With DD-PBE0 on HSE06 geometries, we obtain for the yttrium-niobium pair (Y_Hf–Nb_Hf) in baddeleyite-type HfO2 (q = -1, S = 1/2, approximately C1 symmetry) a net spin on all the Hf atoms of 0.04 electrons, a net spin on all the Nb atoms of 0.76 electrons, a net spin on all the O atoms of 0.20 electrons and a net spin on all the Y atoms of 0.00 electrons.